Calculated properties

DFT (r2SCAN) gives orthorhombic ZrAl (space group Pbcm) a PDOS(EF) of zirconium 4d orbitals per eV per atom of Zr of 0.77 and a PDOS(EF) of aluminum 3p orbitals per eV per atom of Al of 0.22.
DFT (r2SCAN) predicts that BaNiCuGe (space group R3m) has a PDOS(EF) of barium 5d orbitals per eV per atom of Ba of 0.47, a PDOS(EF) of nickel 3d orbitals per eV per atom of Ni of 0.49, a PDOS(EF) of copper 3d orbitals per eV per atom of Cu of 0.11, a PDOS(EF) of germanium 4s orbitals per eV per atom of Ge of 0.025 and a PDOS(EF) of germanium 4p orbitals per eV per atom of Ge of 0.34.
DFT (r2SCAN) gives monoclinic Sc₅Pt (space group C2/m) a PDOS(EF) of scandium 3d orbitals per eV per atom of Sc of 0.75 and a PDOS(EF) of platinum 5d orbitals per eV per atom of Pt of 0.15.
DFT (r2SCAN) predicts that tetragonal Pt₃Sb (space group I4/mmm) has a PDOS(EF) of platinum 5d orbitals per eV per atom of Pt of 0.14, a PDOS(EF) of antimony 5s orbitals per eV per atom of Sb of 0.007 and a PDOS(EF) of antimony 5p orbitals per eV per atom of Sb of 0.085.
DFT (r2SCAN) predicts that Sc8Zn (space group I4/mmm) has a PDOS(EF) of scandium 3d orbitals per eV per atom of Sc of 1.10 and a PDOS(EF) of zinc 3d orbitals per eV per atom of Zn of 0.013.
DFT (r2SCAN) predicts that monoclinic Ca₂Ir₂Ga₃ (space group C2/m) has a PDOS(EF) of calcium 3d orbitals per eV per atom of Ca of 0.24, a PDOS(EF) of iridium 5d orbitals per eV per atom of Ir of 0.38, a PDOS(EF) of gallium 4s orbitals per eV per atom of Ga of 0.041 and a PDOS(EF) of gallium 4p orbitals per eV per atom of Ga of 0.36.
DFT (r2SCAN) gives DyRh3B (space group Pm-3m) a PDOS(EF) of dysprosium 5d orbitals per eV per atom of Dy of 0.061, a PDOS(EF) of rhodium 4d orbitals per eV per atom of Rh of 0.96 and a PDOS(EF) of boron 2p orbitals per eV per atom of B of 0.023.
r2SCAN+rVV10 predicts that SnBiAs (space group C2/m) has a PDOS(EF) of tin 5s orbitals per eV per atom of Sn of 0.13, a PDOS(EF) of tin 5p orbitals per eV per atom of Sn of 0.22, a PDOS(EF) of bismuth 6s orbitals per eV per atom of Bi of 0.037, a PDOS(EF) of bismuth 6p orbitals per eV per atom of Bi of 0.49, a PDOS(EF) of arsenic 4s orbitals per eV per atom of As of 0.035 and a PDOS(EF) of arsenic 4p orbitals per eV per atom of As of 0.48.
DFT (r2SCAN) gives LaNiCuGaSn (space group P4/nmm) a PDOS(EF) of lanthanum 5d orbitals per eV per atom of La of 0.71, a PDOS(EF) of lanthanum 4f orbitals per eV per atom of La of 0.077, a PDOS(EF) of nickel 3d orbitals per eV per atom of Ni of 0.53, a PDOS(EF) of copper 3d orbitals per eV per atom of Cu of 0.075, a PDOS(EF) of gallium 4s orbitals per eV per atom of Ga of 0.031 and a PDOS(EF) of gallium 4p orbitals per eV per atom of Ga of 0.54.
DFT (r2SCAN) gives trigonal Zr₃Ag₂Zn₄ (space group P-3m1) a PDOS(EF) of zirconium 4d orbitals per eV per atom of Zr of 0.70, a PDOS(EF) of silver 4d orbitals per eV per atom of Ag of 0.037 and a PDOS(EF) of zinc 3d orbitals per eV per atom of Zn of 0.009.
DFT (r2SCAN) gives PtAg3Au12 (space group P4/mmm) a PDOS(EF) of platinum 5d orbitals per eV per atom of Pt of 0.29, a PDOS(EF) of silver 4d orbitals per eV per atom of Ag of 0.038 and a PDOS(EF) of gold 5d orbitals per eV per atom of Au of 0.084.
DFT (r2SCAN) predicts that cubic Au₄GeBi (space group F-43m) has a PDOS(EF) of gold 5d orbitals per eV per atom of Au of 0.078, a PDOS(EF) of germanium 4s orbitals per eV per atom of Ge of 0.052, a PDOS(EF) of germanium 4p orbitals per eV per atom of Ge of 0.64, a PDOS(EF) of bismuth 6s orbitals per eV per atom of Bi of 0.036 and a PDOS(EF) of bismuth 6p orbitals per eV per atom of Bi of 0.62.